## short-circuited TiN(111)/HfO$_{2}$(001)/TiN(111) capacitor with a polar Pca2_1 film and Ti-terminated electrodes, 8 cation planes thick, rock-salt TiN strained to fit the film, abrupt single-domain model, polarization counted from cubic fluorite, with 1/2 O added for each outermost cation at its top interface, polarized away from the top interface
PBEsol with a finer k-mesh on r2SCAN+rVV10 geometries results
remark: not checked against measurements; includes any change in the interface's reconstruction
formation energy of the O-rich interface from the stoichiometric one, referenced to O$_{2}$ at 0 K without correction: -5.41 eV per O added